Crystal	Space group	System	Method	Formation energy per atom [eV per atom]
Ru7Ir	I4/mmm	-	SevenNet-0 (machine-learned potential)	0.01
Cu2B2S3Se	C2, no. 5	C2 configuration, 42% heteroatomic pairs	r2SCAN	-0.38